* HfTiGe (P31m), neutral Ge vacancy (next to 6 Hf and 3 Ti), 27-atom cell: HSE12s N(E) within ~0.4 eV of E$_F$ 0.501 states/eV per atom
* ErPt$_2$ (Fd-3m, #227), Zr$_{\mathrm{Er}}$ center, site fraction 1/8: HSE06 (remark: not the ground state; doubtful) N(E) within ~0.4 eV of E$_F$ 0.494 states/eV per atom, M$_{tot}$ per cell 21.56 Bohr magnetons
* ThRh4B4 (P42/nmc), Ba substituting for Th, 1 in 4: HSE06 N(E) within ~0.4 eV of E$_F$ 0.327 states/eV per atom
* Ta$_3$Nb$_4$N$_7$ (Amm2, #38), Hf$_{\mathrm{Nb}}$ center (site 4 of 4), 25% Hf doping: r2SCAN+SOC N(E) within ~0.4 eV of E$_F$ 0.236 states/eV per atom